DFT results

Task: estimate the PBEsol+D3(BJ) result for CaAg2Se2 (P-3m1).
Answer: harmonic mean of the directional hole effective masses 0.225 m₀

Q: What does WC give for Rb2TaNbO6 (Imm2, #44) ([010], [100] shear strain component = +1.12%) (remark: doubtful)?
A: The harmonic mean of the directional hole effective masses is 1.583 m₀.